1. MoRuIrO6 (#156), biaxially strained by -0.5% in the (0001) plane: PBEsol+U calculated band gap 0.00 eV
2. Cd4SSe3 (#6), biaxially strained by +1.6% in the (001) plane: r2SCANh calculated band gap 1.59 eV
3. ZrSn2S6 (C2/m): HSE06+D3(BJ) calculated band gap 1.35 eV
4. chalcopyrite ZnSnP2 (I-42d), +2.4% biaxial strain in the (100) plane, other dimensions held: DD-r2SCANH+SOC calculated band gap 1.35 eV [measured: unstrained ZnSnP2 (chalcopyrite, I-42d): band gap = 1.45 eV]
5. tetragonal strontium hafnate, biaxially strained by +3% in the (100) plane: HISS calculated band gap 6.19 eV [measured: unstrained SrHfO3 (cubic perovskite, Pm-3m): band gap = 6.1 eV]
6. Ba4Hf3ZrO12 (P4/mmm): mBJ calculated band gap 4.30 eV
7. CaInGe (P63/mmc): HSE calculated band gap 0.00 eV
8. ZnAlPS (#160), +2% biaxial (10-10) strain at constant perpendicular cell length: PBEsol+U calculated band gap 1.86 eV